Calculated properties

Crystal; Case; Functional; Remark; Mean ICOHP of the intact back bonds to Ti before the modification (surface O bonded to 1 H of the added atoms) [eV]; Mean ICOHP of the intact back bonds to Ti after the modification (surface O bonded to 1 H of the added atoms) [eV]
initially bare anatase TiO2(001), after adsorbing 3.1 HF per nm²; 1.28 nm² cell; r2SCAN+rVV10; "a rebuilt layer, which a real surface needn't reach; from a provisional projection; the starting surface has a lower form"; -7.91; -6.95